Computed values

rev-vdW-DF2 predicts that an ordered monolayer of the carboxylic acid C9H18O2 (R-COOH → RCOO* + ½ H2, R = octyl) on clean Ni(111) (1-molecule cell, 4.81 molecules/nm²) (remark: this kind of calculation missed its lab check) has a molecular layer thickness, taken as the vertical distance from the uncoated surface's top atom to the layer's top atom, H not counted of 11.6 Å.
DD-PBE0 on HSE06 geometries gives the La_Al-Cu_i complex in α-Al2O3 (charge +3, spin 1, about C1 symmetry, nucleus: O with 4 Al at 1.89 to 2.16 Å and 1 Cu at 1.93 Å, 1.93 Å from the atom with the most spin) a ¹⁷O isotropic hyperfine coupling constant of -19.4 MHz, an anisotropic part b of the ¹⁷O hyperfine interaction (A∥ = a_iso + 2b) of -13.6 MHz, a ¹⁷O nuclear quadrupole coupling e²Qq/h of -2.89 MHz and a spin density integrated over the atom's Voronoi cell of 0.138 electrons.
PBEsol on HSE06 geometries gives a Bi_Si center in Si (charge 0, spin 1/2, about Td symmetry, nucleus: Si with 4 Si at 2.36 Å, 6.8 Å from the atom with the most spin, mean of 4 alike) (remark: the cell is far too small for this state) a spin density integrated over the atom's Voronoi cell of 0.002 electrons.
ωB97M-V//ωB97X-D3(BJ) gives the gas-phase protolysis TaH3Cp2 + HCl → TaH2Cp2Cl + H2 a ratio of the Eckart tunneling-corrected to the uncorrected rate constant for the highest TS at 100 °C of 1.2, a ratio of the Eckart tunneling-corrected to the uncorrected rate constant for the highest TS at 200 °C of 1.1, a ratio of the Eckart tunneling-corrected to the uncorrected rate constant for the highest TS at 300 °C of 1.1 and a ratio of the Eckart tunneling-corrected to the uncorrected rate constant for the highest TS at 400 °C of 1.1.
HISS predicts that an O vacancy with added N near the interface of amorphous HfO2 on amorphous InGa3Zn2O8 (0.7 Å into the amorphous InGa3Zn2O8 from interface 1) (remark: one site in one model; a nearby site is lower; a lower state of another sort isn't counted; a lower structure may be missing; includes a wider rearrangement of the stack; an unsure charge correction; not checked against measurements) has a DFT reaction energy of passivation against N2 molecules, EF at mid-gap in amorphous InGa3Zn2O8 (negative values exothermic) of -1.28 eV and an energy of reaction for passivation from NH3 with 3/2 H2 given off, Fermi energy at midgap of amorphous InGa3Zn2O8 (negative = exothermic) of -0.05 eV.
r2SCAN+rVV10 with PBEsol's Born charges and ε∞ gives perovskite BaZrO3:Y,F (1 Y_Zr + 1 F_O per 8 f.u.) (minimum-energy arrangement among those tried, cell and ions relaxed to zero stress, Cm, pseudocubic directions a ≤ b ≤ c, single-domain state, fixed cell, 0 K) (remark: this method missed its lab check; the cell is polar, so this may be a frozen ferroelectric's response) a smallest principal component of the static permittivity tensor of 38.8, a middle eigenvalue of ε_static of 44.4 and a largest principal component of the total (electronic + ionic) static dielectric tensor of 47.3.
RPBE on r2SCAN geometries predicts that Au on Mo's site in MoC (P-6m2) (rich limits set by the pure elements or spontaneous vacancies, ignoring other compounds) (remark: not checked against measurements) has a defect formation energy of dissolved Au, Mo-rich chemical potentials, bulk Au reference of 4.81 eV and a defect formation energy of dissolved Au, C-rich chemical potentials, bulk Au reference of 4.45 eV.
a mean-field microkinetic model on RPBE//rev-vdW-DF2 (worse than guessing on published processes) gives two-step thermal ALD of TiSi2 (Ti(C6H6)2 → SiH3CH3) on the Si-terminated (021) face of C49-TiSi2 (axis convention a < c < b) (doses: 10 Pa for 2 s then 100 Pa for 10 s, with 5 s purges) (remark: this model missed its lab check; growth from the precursor alone may be false; the model has no sink for the precursor's carbon, so any that stays limits growth; no growth of TiSi2, with solid SiC favoured; that may be false, as this functional puts deposition too far uphill; not yet steady) a net per-cycle Si growth at 400 °C of 0.024 atoms/nm² and a net per-cycle Ti growth at 400 °C of 0.00 atoms/nm².
hybrid DFT (HSE06) predicts that a Si vacancy with added 2 H near the interface of Si4O5N2 on Si(001) (1.0 Å from interface 1 on the Si side) (remark: one site in one model; one charge is only metastable; includes a wider rearrangement of the stack; this method missed its lab check) has a (+2/0) charge transition level above the Si VBM of -0.27 eV, a (+1/0) charge transition level above the Si VBM of -0.40 eV, a (0/-1) charge transition level above the Si VBM of 1.83 eV and a (0/-2) charge transition level above the Si VBM of 1.67 eV.
PBEsol ΔSCF on HSE06 geometries predicts that an O atom (bonded to 1 Si at 1.66 Å and 2 Hf at 2.14 to 2.44 Å; 1.7 Å from the defect's centre; 0.4 Å into the amorphous HfO2 from the SiO2/HfO2 interface nearest the channel's upper face) at an O vacancy (charge 0; 0.1 Å into the amorphous HfO2 from the SiO2/HfO2 interface nearest the channel's upper face) in a stack of HfO2-on-SiO2 dielectric stack on the (001) surface of silicon (remark: atoms' shifts narrowly missed their lab check; one small model of the interface; includes a wider rearrangement of the stack; atoms move off their sites; a final state kept from drawing electrons into an empty level) has a XPS binding-energy shift of O 1s from the same atom's defect-free value of 0.27 eV, an O 1s binding-energy shift excluding final-state screening, vs. the same atom with no defect of 0.82 eV and an O 1s chemical shift due to final-state effects, relative to the same atom in the defect-free system of -0.55 eV.
DFT (PBEsol) gives the band of the in-plane vibration of H bonded to three Mo (mixed with the up-and-down vibration of H bonded to three Mo; the lower in wavenumber of 2 such; one mode per cell) at the reacting site before the step NMe2* + H* → HNMe2 (earlier: HNMe2 dissociates at a bond to H) on clean Mo(110) (in-plane cell area of 1.1 nm²) (remark: not checked against measurements) an infrared intensity per cell for polarization perpendicular to the surface of 0.2 km/mol.
r2SCAN+rVV10 predicts that the reaction O-Zr(NMe2)3* → O-ZrH(NMe2)2* + MeN=CH2 (β-hydride elimination; following O-H* + Zr(NMe2)4 → O-Zr(NMe2)3* + HNMe2; the grafted Zr is bonded to two O of the surface) on hydroxylated monoclinic ZrO2(-111), with 4.5 bridging OH per nm² (1.33 nm² cell) has a length of the newly formed Zr–H bond in the product of 1.95 Å.